First-principles data

Within r2SCAN, a B2 AgSc(111) slab in Pm-3m, cubic is found to have a γ_surf of 1.36 J/m^2.
an IrCo(0001) slab in P-6m2, hexagonal was studied in r2SCAN, where its γ_surf equals 2.22 J/m^2.
an AlMn2CrB4(112) slab in Pmmm, orthorhombic was studied in r2SCAN, where its γ_surf equals 2.28 J/m^2.
Within r²SCAN+rVV10, an olivine-type Al2MgS4(121) slab is found to have a γ_surf of 0.76 J/m^2.
a PtTi3N(01-12) slab in R-3c, rhombohedral was studied in r2SCAN, where its γ_surf equals 2.31 J/m^2.
Within r2SCAN, a Li2NaAsO4(010) slab in Pmn21, orthorhombic is found to have a γ_surf of 0.48 J/m^2.
The (111) surface of Ca3NiTi8F40 in P1 was studied in PBEsol, where its γ_surf equals 0.13 J/m^2.
Within r2SCAN, an In2SbAs(100) slab in P-4m2, tetragonal is found to have a γ_surf of 0.48 J/m^2.
Within r²SCAN+rVV10, a Cu2GeTe2Se(100) slab in Imm2, orthorhombic is found to have a γ_surf of 0.51 J/m^2.
Within r2SCAN, a Sn15MnO32(001) slab in Fmmm, orthorhombic is found to have a γ_surf of 1.34 J/m^2.
a RuSr3LiO6(10-14) slab in R-3c, rhombohedral was studied in r2SCAN, where its γ_surf equals 1.19 J/m^2.
a RhNiMg4(20-21) slab in P6222, hexagonal (spin polarisation off) was studied in r²SCAN+rVV10, where its γ_surf equals 1.38 J/m^2.